{"formula": "Ag at the Σ13 (510)[001] symmetric tilt grain boundary in fcc Cu", "case": "one solute atom per 0.98 nm²", "xc": "r2SCAN", "remark": "this method missed its lab check", "ΔE_seg for the most stable segregation site, bulk Cu substitutional reference (negative = attractive) [eV]": -0.89}